{"compound": "MoWO6", "space_group": "P4mm, No. 99", "system": "+1.5% uniaxial strain along [100]", "method": "DFT-PBEsol", "unit-cell edge length c [Å]": 3.973, "calculated density [g/cm^3]": 5.584, "average distance from each atom to its closest neighbor [Å]": 1.809, "longest O–X distance (X = first-shell neighbor) [Å]": 1.901, "average transverse strain [%]": -0.544}
{"compound": "kesterite CZTSe", "space_group": "I-4, No. 82", "system": "+2% biaxial strain in the (100) plane", "method": "DFT-PBEsol", "unit-cell edge length c [Å]": 11.55, "calculated density [g/cm^3]": 5.652, "average distance from each atom to its closest neighbor [Å]": 2.435, "shortest Sn nearest-neighbour distance [Å]": 2.598, "longest Sn–X distance (X = first-shell neighbor) [Å]": 2.598, "perpendicular strain ε⊥ along the (100) normal [%]": -2.609, "experiment": "unstrained Cu2ZnSnSe4 (I-4): a = 5.696, c = 11.385 Å (powder, XRD), density 5.643 g/cm³ (calculated from measured lattice parameters)"}
{"compound": "CsPbCl2Br perovskite", "space_group": "P4/mmm, No. 123", "system": "-1.2% biaxial strain in the (100) plane", "method": "DFT-PBE", "unit-cell edge length c [Å]": 5.960, "calculated density [g/cm^3]": 4.193, "average distance from each atom to its closest neighbor [Å]": 3.113, "shortest Cs nearest-neighbour distance [Å]": 4.039, "longest Cs–X distance (X = first-shell neighbor) [Å]": 4.143, "perpendicular strain ε⊥ along the (100) normal [%]": 0.399}
{"compound": "Bi4SeTe5", "space_group": "Cm, No. 8", "system": "at 4 GPa", "method": "r²SCAN+D3(BJ)", "remark": "doubtful: two programs disagree under rev-vdW-DF2", "unit-cell edge length c [Å]": 9.461}
{"compound": "Ni4GeSi3", "space_group": "R3, No. 146", "system": "-1.5% biaxial strain in the (10-10) plane", "method": "DFT-PBE", "unit-cell edge length c [Å]": 7.895, "calculated density [g/cm^3]": 6.874, "average distance from each atom to its closest neighbor [Å]": 2.376, "shortest Ni nearest-neighbour distance [Å]": 2.350, "longest Ni–X distance (X = first-shell neighbor) [Å]": 2.913, "perpendicular strain ε⊥ along the (10-10) normal [%]": 1.758}
{"compound": "Ga2AlP3", "space_group": "I-4m2, No. 119", "system": "+0.5% uniaxial strain along [100]", "method": "DFT-PBEsol", "unit-cell edge length c [Å]": 16.29, "calculated density [g/cm^3]": 3.541, "average distance from each atom to its closest neighbor [Å]": 2.360, "shortest P nearest-neighbour distance [Å]": 2.357, "longest P–X distance (X = first-shell neighbor) [Å]": 2.366, "average transverse strain [%]": -0.121}
{"compound": "niobia (Nb2O5)", "space_group": "C2/m, No. 12", "method": "DFT-PBE", "remark": "doubtful", "unit-cell edge length c [Å]": 5.816}
{"compound": "A7 antimony", "system": "-3% biaxial strain in the (10-10) plane", "method": "DFT-PBE", "unit-cell edge length c [Å]": 11.13, "calculated density [g/cm^3]": 6.611, "average distance from each atom to its closest neighbor [Å]": 2.921, "shortest Sb nearest-neighbour distance [Å]": 2.921, "longest Sb–X distance (X = first-shell neighbor) [Å]": 3.010, "perpendicular strain ε⊥ along the (10-10) normal [%]": 2.352, "experiment": "unstrained Sb (A7, R-3m): a = 4.307, c = 11.273 Å (299 K); unstrained Sb (grey, R-3m): density 6.69 g/cm³"}
{"compound": "IrCoAl2", "space_group": "P4/mmm, No. 123", "system": "+2.4% uniaxial strain along [100]", "method": "DFT-PBEsol", "unit-cell edge length c [Å]": 5.755, "calculated density [g/cm^3]": 10.14, "average distance from each atom to its closest neighbor [Å]": 2.508, "shortest Al nearest-neighbour distance [Å]": 2.484, "longest Al–X distance (X = first-shell neighbor) [Å]": 3.051, "average transverse strain [%]": -0.691}
{"compound": "rutile stannic oxide", "system": "+1.5% uniaxial strain along [100]", "method": "DFT-PBEsol", "unit-cell edge length c [Å]": 3.199, "calculated density [g/cm^3]": 6.861, "average distance from each atom to its closest neighbor [Å]": 2.067, "shortest O nearest-neighbour distance [Å]": 2.067, "longest O–X distance (X = first-shell neighbor) [Å]": 2.069, "average transverse strain [%]": -0.566, "experiment": "unstrained SnO2 (tetragonal, P42/mnm): a = 4.738, c = 3.187 Å, density 6.85 g/cm³ (298 K)"}
{"compound": "α-magnesium antimonide", "system": "-1% biaxial strain in the (10-10) plane", "method": "DFT-PBEsol", "unit-cell edge length c [Å]": 7.113, "calculated density [g/cm^3]": 4.116, "average distance from each atom to its closest neighbor [Å]": 2.865, "shortest Sb nearest-neighbour distance [Å]": 2.819, "longest Sb–X distance (X = first-shell neighbor) [Å]": 3.107, "perpendicular strain ε⊥ along the (10-10) normal [%]": 0.879, "experiment": "unstrained Mg3Sb2 (P-3m1): density 4.088 g/cm³ (298 K); unstrained Mg3Sb2 (hexagonal, P-3m1): a = 4.582, c = 7.244 Å"}
{"compound": "SrCuNiAs2", "space_group": "I-4m2, No. 119", "system": "+1.5% uniaxial strain along [100]", "method": "DFT-PBEsol", "unit-cell edge length c [Å]": 10.20, "calculated density [g/cm^3]": 6.769, "average distance from each atom to its closest neighbor [Å]": 2.563, "shortest As nearest-neighbour distance [Å]": 2.394, "longest As–X distance (X = first-shell neighbor) [Å]": 2.415, "average transverse strain [%]": -0.508}
{"compound": "Ge3HfTi2O9", "space_group": "P4mm, No. 99", "method": "DFT-PBE", "remark": "doubtful", "unit-cell edge length c [Å]": 13.88}
{"compound": "CoNiAl2", "space_group": "P4/mmm", "system": "-1.2% biaxial strain in the (100) plane", "method": "DFT-PBEsol", "unit-cell edge length c [Å]": 5.686, "calculated density [g/cm^3]": 6.244, "average distance from each atom to its closest neighbor [Å]": 2.451, "shortest Co nearest-neighbour distance [Å]": 2.445, "longest Co–X distance (X = first-shell neighbor) [Å]": 2.445, "perpendicular strain ε⊥ along the (100) normal [%]": 1.622}
{"compound": "hafnium orthosilicate (HfSiO4)", "space_group": "P-4m2, No. 115", "method": "DFT-PBE", "remark": "doubtful", "unit-cell edge length c [Å]": 5.671}
{"compound": "Sr2ZrNbO6", "space_group": "I4/m, No. 87", "system": "+1.2% biaxial strain in the (100) plane", "method": "DFT-PBE", "unit-cell edge length c [Å]": 8.386, "calculated density [g/cm^3]": 5.418, "average distance from each atom to its closest neighbor [Å]": 2.175, "shortest O nearest-neighbour distance [Å]": 2.035, "longest O–X distance (X = first-shell neighbor) [Å]": 2.132, "perpendicular strain ε⊥ along the (100) normal [%]": -0.991}